| crystal | space group | case | functional | remark | result |
|---|---|---|---|---|---|
| VFeSb | P$\bar{3}$m1 | Sb-121 Mossbauer data | r2SCAN meta-GGA | - | isomeric shift of Sb referred to InSb 2.42 mm/s; signed quadrupole coupling constant (QCC) of Sb -0.90 mm/s; electric field gradient V$_{zz}$ at Sb 2.06 ×10²¹ V/m²; EFG asymmetry parameter η at the Sb site 0.00 |
| Nb12IrAl3 | Pmmm | 193Ir Mössbauer spectrum | r2SCAN meta-GGA | - | QS(Ir) 0.12 mm/s; electric field gradient V$_{zz}$ at Ir 0.74 ×10²¹ V/m²; EFG asymmetry parameter η at the Ir site 0.41 |
| K2SrV4O12 | P4/nbm | at 300 K | r2SCAN meta-GGA | - | Λ$_{median}$ of heat-carrying phonons 4.4 nm; median phonon lifetime (heat-carrying modes) 2.5 ps |
| Ta$_5$Mn$_6$Al | Immm | - | r²SCAN + spin-orbit coupling | - | magnetocrystalline anisotropy energy per unit volume 0.37 MJ/m³; magnetocrystalline anisotropy (MCA) 0.19 meV per magnetic atom |
| C$_9$H$_9$Br$_2$CuN$_2$ | C2/m | p-type conduction | HSE06 + spin-orbit coupling | The holes are so heavy that they may hop rather than move in bands, which the calculation assumes | peak τ-scaled power factor σS²/τ at room temperature 1.8 ×10¹⁰ W/(m K² s) |
| SiC | P6$_3$mc | diffusion of silicon-site bismuth via silicon vacancies, 4H, singly positive, unpaired electrons: 2 | HSE06 hybrid DFT | - | migration barrier within the (0 0 1) plane 6.98 eV |
| zirconia (110) [Pca2$_1$]/lead selenide (110) [Fm$\bar{3}$m] heterojunction | - | - | r²SCAN+rVV10 with HSE06 band edges | this method missed its lab check | conduction-band offset (ZrO$_2$ minus PbSe) 2.32 eV |
| HgCd$_2$O$_3$ | Imm2 | - | HSE06 + spin-orbit coupling | - | 300 K conductivity-to-relaxation-time ratio (undoped) 0.0096 ×10¹⁸ per Ω m s; 600 K conductivity-to-relaxation-time ratio (undoped) 0.36 ×10¹⁸ per Ω m s; 900 K conductivity-to-relaxation-time ratio (undoped) 1.4 ×10¹⁸ per Ω m s |
| Ni$_2$Rh$_4$Cu$_3$ | C2/m | - | r²SCAN + spin-orbit coupling | - | orbital moment per Ni atom for M ∥ [−0.97 0 1] 0.066 μB |
| HfSrSi3O9 | P-6c2 | hafnium on the silicon site (Hf_Si), in the growth regime where the defect forms most readily | r²SCAN with HSE06 band edges | - | ΔH$_f$ (E$_F$ = E$_{VBM}$ + E$_g$/2) 2.65 eV |
| F-43m BeS(110) on Fd-3m Si(111) | - | - | r²SCAN+rVV10 | - | work of separation W$_{sep}$ 0.89 J m-2; interface dipole potential -0.25 eV |
| Cs$_2$CeHgCl$_6$ | Pmmn | - | r²SCAN+rVV10 | - | electric field gradient V$_{zz}$ at Hg 4.46 ×10²¹ V/m²; EFG asymmetry parameter η at the Hg site 0.87 |
| OsOCl$_2$ | Immm | - | r²SCAN+rVV10 shifted to the HSE06 gap | - | long-wavelength refractive index 3.42; refractive index at 589 nm 3.73 |
| Mg$_2$CdZnO$_4$ | I$\bar{4}$2m | vanadium on the magnesium site | r²SCAN with HSE06 band edges | further charges may be stable | E(3+/2+) - E$_{VBM}$ 1.22 eV; E$_{CBM}$ - E(3+/2+) 1.77 eV; E(2+/+) - E$_{VBM}$ 2.13 eV; E$_{CBM}$ - E(2+/+) 0.86 eV |
| monoclinic AlNbO$_4$ | C2/m | Nb$_{i}$ | r²SCAN with HSE06 band edges | - | E(5+/4+) - E$_{VBM}$ 2.10 eV; E$_{CBM}$ - E(5+/4+) 3.02 eV; E(4+/3+) - E$_{VBM}$ 2.51 eV; E$_{CBM}$ - E(4+/3+) 2.61 eV; E(3+/2+) - E$_{VBM}$ 3.56 eV; E$_{CBM}$ - E(3+/2+) 1.55 eV |
| CeMg | P4/mmm | - | r2SCAN meta-GGA | - | energy above the hull (EAH) 44 meV/atom |